- NaAlSiO4 [P213]: DFT-r2SCAN ion-clamped dielectric constant (r²SCAN) 2.23
- chalcopyrite MgSnAs2 [I-42d]: DFT-r2SCAN ion-clamped dielectric constant (r²SCAN) 9.91
- AgIrS2 [P21/m]: DFT-r2SCAN ion-clamped dielectric constant (r²SCAN) 10.94
- scheelite-type YVO4 [I41/a]: DFT-r2SCAN ion-clamped dielectric constant (r²SCAN) 4.60
- HgZn2Se3 [#9]: DFT-r2SCAN ion-clamped dielectric constant (r²SCAN) 7.80
- NaAlTe2 [I4/mcm]: DFT-r2SCAN ion-clamped dielectric constant (r²SCAN) 6.44
- MgGa2O4 [#14]: DFT-r2SCAN ion-clamped dielectric constant (r²SCAN) 3.11
- Hg3In2Te6 [C2]: DFT-r2SCAN ion-clamped dielectric constant (r²SCAN) 10.70
- Ag2CdSnSeS3 [#7]: DFT-r2SCAN ion-clamped dielectric constant (r²SCAN) 7.00
- Ag2HfTe3 [#12]: DFT-r2SCAN ion-clamped dielectric constant (r²SCAN) 11.66
- LaGeBO5 stillwellite [#144]: DFT-r2SCAN ion-clamped dielectric constant (r²SCAN) 3.45
- monoclinic HfF4: DFT-r2SCAN ion-clamped dielectric constant (r²SCAN) 2.61